First-principles data

SbVSe4 (space group P2/m) by optB86b-vdW → density of states within about 0.2 eV of the Fermi level 0.573 states/eV per atom, spin polarisation near the Fermi level 42.18 %, largest spin moment on one atom 0.679 μB